Within PBEsol, ordered Al0.5Ga0.5N (space group P4/mmm, tetragonal) ([110] axis strained by +1%, remaining dimensions unchanged) is found to have an E(ε) − E(0) of 0.989 meV atom⁻¹ and a uniaxial normal stress (compression negative) of 3.732 GPa.
Within rVV10, MnBi (space group P6_3/mmc, hexagonal) ((0001) biaxial strain, ε = +1.2%) (remark: doubtful) is found to have an E(ε) − E(0) of 2.067 meV atom⁻¹.